Simulation summary

triclinic LiV4O5 (P-1) by r2SCAN+U → average volume per atom 9 Å³ per atom
rhombohedral YMgAl (R-3m) by DFT (r2SCAN) → calculated band gap 0.0 eV
Cs2LiYF6 (Fm-3m) by hybrid DFT (HSE06) → magnetic moment 0.0 μB per atom
trigonal MgSnF4 (P3m1) by DFT-PBE → calculated Eg^dir 4.82 eV
RbNbF6 (Fm-3m) by DFT (r2SCAN) → average volume per atom 26 Å³ per atom
orthorhombic WOCl3 (Imm2) by r2SCAN+rVV10 → magnetic moment 0.0 μB per atom
monoclinic ordered BeI1.5Br0.5 (C2) by r2SCAN+rVV10 → magnetic moment 0.0 μB per atom
NaCl-type YTe by DFT-PBE → calculated density 6.13 g/cm³, energy relative to the most stable decomposition products 38 meV per atom, crystal binding energy relative to isolated atoms 4.62 eV per atom, N(EF) 0.61 per eV per atom